Janus SnSSe, nanosheet, N = 5 layers
functional: DFT-LDA
remark: doubtful
ionization energy: 5.45 eV

theta-Al2O3 [C2/m], neutral O vacancy (site 1 of 3), 30-atom cell, O-rich
functional: DFT (PBEsol)
defect formation energy: 6.61 eV

Te5S3 [Pm-3m]
functional: optB88-vdW
volume: 27.6 Å³/atom

zincblende boron phosphide (110) [F-43m], 9.6-Å-thick slab
functional: MACE-MPA-0+D3(BJ) (machine-learned potential)
surface energy: 2.22 J/m2

RuCoSi2 (110) [P4/mmm], 8.2-Å-thick slab
functional: DFT (PBE)
work function: 4.71 eV

Ga5AlAs5Sb [P3m1]
functional: DFT-LDA
calculated gap between filled and empty levels: 0.000 eV

FeNiB2 (010) [P2_1/m], 4.5-Å-thick slab
functional: DFT (PBEsol)
remark: doubtful
mean distance to the nearest neighbour: 1.923 Å
distance between the film's outermost nuclei: 2.912 Å
shortest distance between two atoms: 1.769 Å

indium nitride (10-10), 9.2-Å-thick slab
functional: r2SCAN meta-GGA
mean distance to the nearest neighbour: 2.098 Å
distance between the film's outermost nuclei: 7.173 Å
shortest distance between two atoms: 2.045 Å

ZnSnBr6, nanosheet
functional: DFT (PBEsol)
lattice constant a: 6.570 Å
mean distance to the nearest neighbour: 2.603 Å
height between the outermost atoms: 3.022 Å
mean distance from Br to its 2 nearest neighbours: 2.612 Å

SnGe2SiO8 [Pmmm]
functional: DFT (PBE)
mean electron mass: 0.22 m_e

SnPb3O4 [I4mm], Cu substitutional on Sn (Cu_Sn), 1 in every 4 substituted
functional: optB88-vdW
net spin moment of the cell: 1 μB
largest spin moment on one atom: 0.486 μB

Pd2PtCo3O6 [C2/m]
functional: DFT-LDA
lattice constant a: 14.18 Å
lattice constant b: 2.779 Å
lattice constant c: 6.662 Å
density: 9.625 g/cm³
mean distance to the nearest neighbour: 1.890 Å
β of the conventional cell: 116.5 °

WMoS3Te [P3m1], Cl substitutional on Te (Cl_Te), 1 in every 4 substituted
functional: optB88-vdW
calculated gap between filled and empty levels: 0.000 eV

Hf2SSe2Te [P3m1], neutral S-on-Se antisite (site 1 of 2), 24-atom cell
functional: r²SCAN+D3(BJ)
remark: doubtful
density of states within about 0.4 eV of the Fermi level: 0.117 states/eV per atom

dinickel boride [I4/mcm], Cu substitutional on Ni (Cu_Ni), 1 in every 16 substituted
functional: DFT (PBE)
substitution energy: 0.57 eV

TiGeSb (100) [P4/nmm], 3.7-Å-thick slab
functional: DFT (PBE)
remark: doubtful: it includes the strain energy of another functional's geometry
surface energy: 1.04 J/m2